First-principles data

DFT-r2SCAN predicts that interstitial P in zinc-blende GaP (F-43m) (charge +1) (remark: such values missed their lab check, which had only other elements) has a P 2p initial-state CLS (binding-energy scale, perfect-crystal reference) of one atom at a distance of 0.0 Å from the defect centre of 0.59 eV, an initial-state P 2p core-level binding-energy shift relative to the perfect crystal, averaged over 2 atoms 2.2 Å from the defect center of 0.79 eV, a Ga 2p initial-state CLS (binding-energy scale, perfect-crystal reference) of one atom at a distance of 2.2 Å from the defect centre of 0.38 eV, an initial-state Ga 2p core-level binding-energy shift relative to the perfect crystal, averaged over 2 atoms 2.9 Å from the defect center of 0.20 eV, a Ga 2p initial-state CLS (binding-energy scale, perfect-crystal reference) of one atom at a distance of 3.2 Å from the defect centre of 0.45 eV and a P 2p initial-state CLS (binding-energy scale, perfect-crystal reference) of one atom at a distance of 3.2 Å from the defect centre of 0.25 eV.